DFT results

Q: What does PBEsol give for a neutral Sr interstitial in SrRh4Si3 (P4/mmm) (32-atom cell)?
A: The density of states within about 0.4 eV of the Fermi energy is 0.409 states/eV per atom.

Q: What does PBEsol give for Zn_Ag in PtAg3 (Pm-3m) (substitution level 1/24)?
A: The density of states within about 0.4 eV of the Fermi energy is 0.308 states/eV per atom.

Q: What does PBEsol give for a (110)-oriented film of Sc3GaO (around 13 Å in thickness, indices relative to the ordered structure's axes, outermost Sc exchanged for Bi)?
A: The average nearest-neighbor distance is 2.330 Å, the vertical height h between the lowest and highest atoms is 12.52 Å and the nearest-neighbor distance between a substituted site and the rest of the film is 2.819 Å.

Task: estimate the HSE06 result for Pt2Ni3Cu (P4/mmm).
Answer: calculated bandgap 0.0 eV

Q: What does HSE06 give for an orthorhombic BiF3(100) slab (t_film = 16.3 Å)?
A: The E_vac − E_VBM is 8.2 eV.

Task: estimate the AM05 result for neutral Va_Sb in Sc10In3Sb3 (P-62m) (32 atoms/cell).
Answer: density of states within about 0.4 eV of the Fermi energy 0.964 states/eV per atom

Q: What does PBEsol give for a Ca2AlF8(100) slab (C2/m) (t_film = 4.4 Å) (remark: doubtful: the average over energy may be far from the value at the Fermi level itself, and can even change the other way)?
A: The density of states within about 0.2 eV of the Fermi energy is 0.623 states/eV per atom.

Q: What does r²SCAN give for neutral He_i in LaZr8 (I4/mmm) (27 atoms/cell)?
A: The density of states within about 0.4 eV of the Fermi energy is 1.221 states/eV per atom.